First-principles data

Compound & Symmetry & System & Theory & Remark & Result \\
\hline
CdAg3 & P63/mmc & +1.5% biaxial strain in the (0001) plane, other dimensions held & PBEsol & - & mean density of states in a window of roughly ±0.2 eV centred on E$_{F}$ 0.257 states/eV per atom; ΔE vs. the undeformed cell 5.092 meV/atom; avg. in-plane stress (+ = tension) 3.203 GPa \\
AgSbS & Pnma & - & HSE06 & doubtful: it includes the strain energy of another functional's geometry & formation energy -0.15 eV atom⁻¹ \\
Al$_{4}$Cr & I4/m & spin-paired calculation & LDA & - & mean density of states in a window of roughly ±0.4 eV centred on E$_{F}$ 0.569 states/eV per atom \\
Al$_{3}$NiCoPdHf$_{3}$ & P$\bar{6}$ & - & LAK & - & mean density of states in a window of roughly ±0.2 eV centred on E$_{F}$ 0.342 states/eV per atom \\
VZr$_{3}$Se$_{8}$ & R$\bar{3}$m & - & rVV10 & - & average volume per atom 25.5 A^3/atom \\
Ag$_{3}$KCs$_{2}$O$_{6}$ & C2/m & - & DSH & - & calculated bandgap 3.14 eV \\
Zr$_{2}$Hf$_{2}$Se$_{7}$Te & Cm & under 6 GPa & rVV10 & - & mean density of states in a window of roughly ±0.4 eV centred on E$_{F}$ 0.203 states/eV per atom \\
HgCdBe$_{6}$Se$_{8}$ & F$\bar{4}$3m & - & r²SCAN & - & calculated E$_{g}$ (direct) 2.212 eV \\